Calculations on tetragonal Mg2 N2 Sr1 (P4mm, no. 99) (under uniaxial strain of -1.5% in the [100] direction, other dimensions fixed) with AM05 yield an electron effective mass of 0.22 mₑ.
With PBEsol, we obtain for monoclinic As3 Ga2 In4 P3 (Cm, no. 8) ((001) biaxial strain, ε<sub>∥</sub> = -1.5%, ε<sub>⊥</sub> = 0) an electron effective mass of 0.03 mₑ.
With PBE, we obtain for monoclinic Al3 As4 B1 (Cm, no. 8) an electron effective mass of 0.13 mₑ.
Calculations on 6H-silicon carbide (P6<sub>3</sub>mc, no. 186) with GFN1-xTB (tight binding) yield an electron effective mass of 0.61 mₑ. Experimentally, it has an electron mass of 0.61 m_e (6H).
Calculations on a 2D sheet of bismuth trisulfide (+2% in-plane biaxial strain) with PBEsol yield an electron effective mass of 0.20 mₑ.
With PBE, we obtain for BiPb2TaO6 (Fm-3m) an electron effective mass of 0.33 mₑ.
With PBEsol, we obtain for tetragonal ordered PbHf<sub>0.5</sub>Ti<sub>0.5</sub>O<sub>3</sub> (I4mm, no. 107) (at 2.5 GPa) (remark: doubtful) an electron effective mass of 0.83 mₑ.
Calculations on rhombohedral Cd6 Se5 Te1 (R3, no. 146) with LDA yield an electron effective mass of 0.05 mₑ.